Within DFT (r2SCAN), the (101) surface of Rb3MnH5 [I4/mcm] (ending in half a plane of H over H and Rb) is found to have a sphere-integrated magnetisation of the outermost manganese atoms of 3.42 μB.
An aluminum atom occupying a titanium lattice site in LiNbO3-type O3TiZn [R3c] was studied in r2SCAN with HSE06 band edges (remark: further charges may be stable), where its spectral width of the emission at T = 300 K (e⁻ capture, initial q = 0) equals 0.62 eV.
A nickel atom occupying a calcium lattice site in Bi2CaO4 [C2/c] (site 8f at 0.21 0.21 0.34) was studied in hybrid DFT (HSE06), where its (+/0) defect level above the top of the valence band equals 0.86 eV and its (+/0) defect level below the bottom of the conduction band equals 2.81 eV.
Within r2SCAN+rVV10, La4P2Se [R-3m] is found to have a vertical distance between the top and bottom atoms of a layer of 10.41 Å, a monolayer strain on release from the crystal of -0.8 %, an interlayer spacing in the crystal of 13.71 Å and a min. interlayer contact length of 4.08 Å.
Within r2SCAN with HSE06 band edges, Mn on Cu's site in ilmenite-type CuVO3 [R-3] is found to have a no. of unpaired electrons for defect charge +1 of 5.
Within DFT (r2SCAN), BiO19Ta7(0001) surface [P-6c2] (outermost layer a half-occupied layer of O, subsurface O) is found to have a specific surface energy of 1.6 J/m^2.
The yttrium self-interstitial in BiO7Y3 [P-1] was studied in r2SCAN with HSE06 band edges (remark: further charges may be stable), where its ZPL of the conduction-band-to-defect transition (initial charge state +2) equals 1.77 eV, its structural relaxation energy after a defect of charge +2 captures an electron equals 1.08 eV, its PL peak position for radiative electron capture by the +2 charge state equals 0.69 eV and its spectral width of the emission at T = 300 K (e⁻ capture, initial q = +2) equals 0.63 eV.
A radium monovacancy in In2O5Ra2 [Ima2] (in the growth that favours it most) was studied in r2SCAN with HSE06 band edges, where its formation energy with the Fermi level at midgap equals 3.71 eV.